Calculated properties

Q: What does DFT-r2SCAN give for TmAuGe (P63mc)?
A: The average Bader volume of Tm is 15.2 Å3, the average Bader volume of Au is 25.0 Å3 and the average Bader volume of Ge is 20.1 Å3.

Task: estimate the r2SCAN+rVV10 result for MnTa3Te8 (R3m).
Answer: average Bader volume of Mn 12.4 Å3, average Bader volume of Ta 16.3 Å3 and average Bader volume of Te 33.2 Å3